Computed values

Q: What does harmonic phonons in HSE06 (as a correction to r2SCAN's) give for SnZn2SiAs4 (space group I-4)?
A: The root-mean-square displacement of Sn along one axis at 298 K by HSE06 is 0.091 Å and the mean frequency of Sn's vibrations by HSE06 is 141 cm⁻¹.